At the SevenNet-0 (machine-learned potential) level, orthorhombic Ta2O5 (space group #65) (-1.5% uniaxial strain along [010]) shows an energy relative to the unstrained cell of 2.549 meV/atom and a uniaxial stress, positive in tension of -3.957 GPa.
At the PBEsol level, monoclinic CdZn3SO3 (space group #6) (-0.75% biaxial strain in the (001) plane) shows an energy relative to the unstrained cell of 0.590 meV/atom and a mean in-plane stress, positive in tension of -0.844 GPa.
According to r2SCAN+D4, trigonal Mg2ZnO3 (space group #164) (+1.2% biaxial strain in the (0001) plane) has an energy relative to the unstrained cell of 3.263 meV/atom and a mean in-plane stress, positive in tension of 4.576 GPa.
According to PET-OMat-S+D3(BJ) (machine-learned potential), tetragonal AuI (space group #138) (+1.5% biaxial strain in the (001) plane) has an energy relative to the unstrained cell of 0.886 meV/atom and a mean in-plane stress, positive in tension of 0.269 GPa.
According to PBE, tetragonal Al2Cu (space group #139) (+2% uniaxial strain along [100]) (remark: doubtful) has an energy relative to the unstrained cell of 2.203 meV/atom.
According to MACE-MPA-0+D3(BJ) (machine-learned potential), orthorhombic CdHg2ZnTe4 (space group #25) (+2.4% uniaxial strain along [001]) has an energy relative to the unstrained cell of 1.284 meV/atom and a uniaxial stress, positive in tension of 0.537 GPa.
According to PET-MAD-S 1.6+D3(BJ) (machine-learned potential), trigonal Si3As4 (space group #159) (-2.4% biaxial strain in the (0001) plane) has an energy relative to the unstrained cell of 9.673 meV/atom and a mean in-plane stress, positive in tension of -2.886 GPa.
At the PBEsol level, a nanosheet of MoSe2 (-1% biaxial strain in its plane) shows an energy relative to the unstrained cell of 3.161 meV/atom and a mean in-plane stress, positive in tension of -1.500 N/m.
At the SevenNet-0 (machine-learned potential) level, monoclinic CdAl2Se2Te2 (space group #5) (+3% biaxial strain in the (001) plane) shows an energy relative to the unstrained cell of 8.846 meV/atom and a mean in-plane stress, positive in tension of 1.515 GPa.
According to PBE+D3(BJ), monoclinic ZrCl4 (space group #13) (+2.4% biaxial strain in the (010) plane, other dimensions held) has an energy relative to the unstrained cell of 2.017 meV/atom and a mean in-plane stress, positive in tension of 0.625 GPa.
According to PBE, orthorhombic Ba4HfZrTi2O12 (space group #38) (+2% biaxial strain in the (100) plane) has an energy relative to the unstrained cell of 8.315 meV/atom and a mean in-plane stress, positive in tension of 4.424 GPa.
According to SevenNet-l3i5 (machine-learned potential), tetragonal Sr2HfMnO6 (space group #123) (+1.5% uniaxial strain along [100]) (remark: not the ground state) has an energy relative to the unstrained cell of 2.226 meV/atom and a uniaxial stress, positive in tension of 3.573 GPa.
At the PET-MAD-S 1.6 (machine-learned potential) level, B2 AlNi (space group Pm-3m) (+3% biaxial strain in the (111) plane) shows an energy relative to the unstrained cell of 21.38 meV/atom and a mean in-plane stress, positive in tension of 9.195 GPa.
According to PBEsol, orthorhombic ordered In0.5Ga0.5Te (space group #23) (+2.4% biaxial strain in the (001) plane) has an energy relative to the unstrained cell of 5.745 meV/atom and a mean in-plane stress, positive in tension of 1.383 GPa.
According to Stillinger-Weber (force field), a nanosheet of ordered W0.5Mo0.5Se2 (-1.2% biaxial strain in its plane) has an energy relative to the unstrained cell of 4.270 meV/atom and a mean in-plane stress, positive in tension of -1.844 N/m.
According to PET-OMAD-S+D3(BJ) (machine-learned potential), monoclinic ZnCdSSe (space group #6) (-1% uniaxial strain along [010]) has an energy relative to the unstrained cell of 0.452 meV/atom and a uniaxial stress, positive in tension of -0.631 GPa.
At the r2SCAN level, monoclinic Al4NPAs2 (space group #8) (-3% biaxial strain in the (001) plane) shows an energy relative to the unstrained cell of 17.94 meV/atom and a mean in-plane stress, positive in tension of -5.238 GPa.
According to PBEsol+D3(BJ), CsPbCl2Br perovskite (space group #123) (+2.4% biaxial strain in the (100) plane, other dimensions held) has an energy relative to the unstrained cell of 7.901 meV/atom and a mean in-plane stress, positive in tension of 1.439 GPa.
According to r2SCAN, In3AlSb4 (space group Cm) (+3% biaxial strain in the (010) plane, other dimensions held) has an energy relative to the unstrained cell of 19.50 meV/atom and a mean in-plane stress, positive in tension of 2.848 GPa.
At the PBEsol level, MgZnGe2O6 (space group R3) (+1% biaxial strain in the (0001) plane) shows an energy relative to the unstrained cell of 2.310 meV/atom and a mean in-plane stress, positive in tension of 4.174 GPa.
According to Tersoff (force field), hexagonal-diamond Ge (space group P63/mmc) (+2% uniaxial strain along [11-20]) has an energy relative to the unstrained cell of 3.986 meV/atom and a uniaxial stress, positive in tension of 2.820 GPa.
At the PBEsol level, rhombohedral LuYAl2O6 (space group #155) (+1.5% biaxial strain in the (10-10) plane, other dimensions held) (remark: doubtful: the cells may differ in a second way, such as a distortion that only some of them made, so their differences needn't come from the stated change) shows an energy relative to the unstrained cell of 4.940 meV/atom and a mean in-plane stress, positive in tension of 5.926 GPa.
According to PET-OMat-S (machine-learned potential), tetragonal LuBa2Cu3O6 (space group #123) (-2% biaxial strain in the (110) plane) has an energy relative to the unstrained cell of 6.914 meV/atom and a mean in-plane stress, positive in tension of -3.858 GPa.
At the MEAM (force field) level, tetragonal FePt3 (space group #123) (-1.6% uniaxial strain along [001]) shows an energy relative to the unstrained cell of 1.484 meV/atom and a uniaxial stress, positive in tension of -2.027 GPa.